Compound, Case, Theory, TS bond length of the new Ga-N bond [Å], TS bond length of the new C-Al bond [Å], TS bond length of the scissile Ga-C bond [Å]
clean AlN(11-20), "reaction Ga(C2H5)3(g) → Ga(C2H5)2* + C2H5* (dissociative adsorption; Ga(C2H5)2 goes to the N atom and C2H5 to the Al atom) at two bonded surface atoms (bare Al and bare N), 1.07 nm² cell", r2SCAN+rVV10, 1.92, 2.13, 2.39